With HSE06, we obtain for Zr2VMo (space group Fm-3m, cubic) (remark: not the ground state; doubtful; without LO-TO splitting) a highest-frequency Γ mode without LO–TO splitting of 220 cm-1.
With PBEsol, we obtain for Pd2B (space group C2/m, monoclinic) (on the lattice of Ni2B) (remark: without LO-TO splitting) a highest-frequency Γ mode without LO–TO splitting of 895 cm-1.
With r2SCAN-L, we obtain for BaSi2 (space group P63/mmc, hexagonal) a DOS within ~0.4 eV of E_F of 0.278 states/eV per atom.
With r²SCAN, we obtain for MgAgAl4 (space group C2/m, monoclinic) (+0.8% biaxial strain in the (001) plane) a longest Al–neighbour distance in the first coordination sphere of 3.060 Å and a lattice strain perpendicular to the (001) planes of -0.858 %.
With SCAN+rVV10, we obtain for FeF4 (space group Cmmm, orthorhombic) (remark: not the ground state) a maximum local spin moment of 3.343 μB.
With PET-OMat-S (machine-learned potential), we obtain for PdCuZn4 (space group C2/m, monoclinic) a cell volume per atom of 14.1 Å³ per atom.
With PET-MAD-S 1.6 (machine-learned potential), we obtain for AgHg2InSe4 (space group I-42m, tetragonal) a cell volume per atom of 28.9 Å³ per atom.
Calculations on TaNb3Ni2 (space group Amm2) with PBEsol yield a ΔH_f of -0.12 eV atom⁻¹.